Simulation summary

Task: estimate the RPBE + dilute-defect thermodynamics result for Siᵢ in molybdenum disilicide in I4/mmm (in an open site, not as a dumbbell, lowest such form found) (remark: not checked against measurements; may not be converged with the cell's size).
Answer: effective (Arrhenius) formation energy at 300 °C (stoichiometric crystal) 4.87 eV, effective (Arrhenius) formation energy at 300 °C (0.2 at.% excess Mo) 6.49 eV and effective (Arrhenius) formation energy at 300 °C (0.2 at.% excess Si) 3.82 eV